Calculated properties

TiTa8 in I4/mmm, #139 / HSEsol / density of states within about 0.2 eV of the Fermi level: 1.256 states/eV per atom
Nb5WMn4 in P4/mmm / PBEsol / density of states within about 0.2 eV of the Fermi level: 0.592 states/eV per atom
Ta5Sn in Cmmm, (010) surface, 6.8 Å film / r2SCAN+SOC / density of states within about 0.2 eV of the Fermi level: 1.446 states/eV per atom
Ca5LaN4 in C2/m, (010) surface, 5.4 Å film / r2SCAN+SOC / density of states within about 0.2 eV of the Fermi level: 0.297 states/eV per atom
Cr3N2 in R-3c, (0001) surface, 9.4 Å film / LDA / density of states within about 0.2 eV of the Fermi level: 0.894 states/eV per atom
CoAuIn3(11-20) in P3m1, #156, 9.0 Å slab / optB88-vdW / density of states within about 0.2 eV of the Fermi level: 0.557 states/eV per atom
SrIr2CuGa4 in R-3m / r2SCAN+SOC / density of states within about 0.2 eV of the Fermi level: 0.429 states/eV per atom
HfPd5Cu2(100) in I4/mmm, #139, 4.0 Å slab / HSE06 / density of states within about 0.2 eV of the Fermi level: 0.126 states/eV per atom
LaGa3Al in I4mm, #107 / HSEsol / density of states within about 0.2 eV of the Fermi level: 0.299 states/eV per atom
Pt2AuAg8(100) in C2/m, #12, 21.0 Å slab / WC / density of states within about 0.2 eV of the Fermi level: 0.343 states/eV per atom
Mg3PdCu(100) in Cmcm, #63, 6.7 Å slab / rev-vdW-DF2 (remark: doubtful) / density of states within about 0.2 eV of the Fermi level: 0.369 states/eV per atom
NiCu3(100) in I4/mmm, #139, 7.1 Å slab / HSE06 (remark: doubtful) / density of states within about 0.2 eV of the Fermi level: 0.199 states/eV per atom
TiCo2Al2(100) in I4mm, #107, 11.2 Å slab / r2SCAN+rVV10 / density of states within about 0.2 eV of the Fermi level: 0.436 states/eV per atom / spin polarisation near the Fermi level: 33.45 % / largest spin moment on one atom: 1.746 μB
Heusler ZrNi2In(110), 4.4 Å slab / vdW-DF-C09 / density of states within about 0.2 eV of the Fermi level: 1.101 states/eV per atom
CaTiIr2Ge(100) in I-4m2, #119, 6.0 Å slab / mBEEF / density of states within about 0.2 eV of the Fermi level: 0.520 states/eV per atom
FePt2Au(11-20) in R-3m, #166, 4.1 Å slab / r2SCAN / density of states within about 0.2 eV of the Fermi level: 0.641 states/eV per atom / spin polarisation near the Fermi level: -36.95 % / largest spin moment on one atom: 3.339 μB
Mg2Au3Ag4 in C2/m / HLE17 / density of states within about 0.2 eV of the Fermi level: 0.238 states/eV per atom
ordered Hf2Ge0.5Si0.5(100) in I422, #97, 13.1 Å slab / v2-sregTM / density of states within about 0.2 eV of the Fermi level: 0.612 states/eV per atom
Mg4AuZn3 in R-3m, #166 / HSE06 / density of states within about 0.2 eV of the Fermi level: 0.260 states/eV per atom
Y3Ru2Au in P4/mmm, (110) surface, 12.0 Å film / MS0 (remark: doubtful) / density of states within about 0.2 eV of the Fermi level: 0.627 states/eV per atom
MoMn2Ga in P4/mmm, (110) surface, 6.3 Å film / WC (remark: doubtful) / density of states within about 0.2 eV of the Fermi level: 1.232 states/eV per atom / spin polarisation near the Fermi level: 7.29 % / largest spin moment on one atom: 3.424 μB
Ta6Co7 mu phase(10-11), 12.3 Å slab / r2SCAN / density of states within about 0.2 eV of the Fermi level: 1.135 states/eV per atom
Ca3CuIn3Si2(10-10) in P-62m, #189, 18.7 Å slab / HSE03 / density of states within about 0.2 eV of the Fermi level: 0.271 states/eV per atom
TaNb4CN4 in I4mm, #107 / PBEsol / density of states within about 0.2 eV of the Fermi level: 0.419 states/eV per atom / shear modulus (Hill average): 158.4 GPa / Young's modulus (Hill average): 409.1 GPa / elastic constant C11: 552.2 GPa / elastic constant C12: 335.0 GPa / elastic constant C13: 137.3 GPa
FePd3Cu(110) in Cmcm, #63, 7.6 Å slab / HSE06 / density of states within about 0.2 eV of the Fermi level: 0.280 states/eV per atom / largest spin moment on one atom: 3.796 μB
MnRh2Ga(110) in Fm-3m, #225, 8.4 Å slab / HSE06 / density of states within about 0.2 eV of the Fermi level: 0.221 states/eV per atom / spin polarisation near the Fermi level: -37.89 % / largest spin moment on one atom: 4.416 μB
TaMn, (110) thin film, approx. thickness 13 Å, Co instead of the outermost Mn / HSE06 / density of states within about 0.2 eV of the Fermi level: 0.229 states/eV per atom
Zr2C in R-3m, (10-11) surface, 11.3 Å film / MS0 / density of states within about 0.2 eV of the Fermi level: 0.592 states/eV per atom
HfRhAl(010) in Pnma, #62, 8.5 Å slab / rev-vdW-DF2 / density of states within about 0.2 eV of the Fermi level: 0.587 states/eV per atom
PdAg5 in Cmmm, #65 / HSE12 / density of states within about 0.2 eV of the Fermi level: 0.200 states/eV per atom
ZrPdSb(001) in Pnma, #62, 4.0 Å slab / r2SCAN+SOC / density of states within about 0.2 eV of the Fermi level: 1.107 states/eV per atom
Sc3Ta2NbC6(010) in C2/m, #12, 4.8 Å slab / PBEsol / density of states within about 0.2 eV of the Fermi level: 0.466 states/eV per atom